DFT results

Formula, System, Method, Remark, Phonon frequency (below which 50% of the heat is carried) [THz], Phonon mean free path (below which 50% of the heat is carried) [nm]
zinc blende carborundum, "zirconium-on-carbon substitution (Zr_C), charge state 0, off-center Zr resembling a vacancy-interstitial pair, defect density 1e20 cm⁻³, RTA at 300 K", r²SCAN + T-matrix and Boltzmann transport, this method missed its lab check; may not be converged in the phonon mesh, 1.7, 2200